Simulation summary

Q: What does r2SCAN give for S on O's site in MgZnO2 (space group Pmc21) (an ordered alloy, on the 2a site with 2 Mg + 2 Zn neighbours at a mean 1.98 Å)?
A: The shortest S–O bond length, q = +2 is 1.75 Å, the displacement of S from the lattice site in charge state +2 is 0.44 Å, the shortest S–Zn bond length, q = +1 is 2.26 Å and the displacement of S from the lattice site in charge state +1 is 0.10 Å.